DFT results

compound & case & theory & remark & lower bound on log10 of the ratio of uptake rates, W(110) to Si₃N₄, at 250 °C & lower bound on log10 of the ratio of uptake rates, W(110) to Si₃N₄, at 400 °C & lower bound on log10 of the ratio of uptake rates, W(110) to Si₃N₄, at 550 °C & upper estimate of log10 of the uptake rate on W(110) relative to Si₃N₄ at 250 °C & upper estimate of log10 of the uptake rate on W(110) relative to Si₃N₄ at 400 °C & upper estimate of log10 of the uptake rate on W(110) relative to Si₃N₄ at 550 °C \\
\hline
clean W(110) vs. a-Si₃N₄ bearing 4.3 NH₂/nm² and 4.3 NH/nm² & initial uptake of MoCl5 after the inhibitor acetylacetone (enol) (100 Pa; a full layer wherever it stays), partial pressure of the precursor: 10 Pa & transition-state theory on rev-vdW-DF2//r2SCAN+rVV10 (no better than guessing on published processes) & this method missed its lab check on sticking probabilities; first steps on ideal surfaces, not a film's selectivity; one patch of a glass that a learned potential made; the limits are for a further step that takes 1 s or no time; the slab has a lower form; this approach missed its lab check on selectivity; uptake on Si3N4 may be too high; uptake on W(110) is rough & -5.4 & -7.6 & -9.5 & -2.6 & -2.6 & -2.1 \\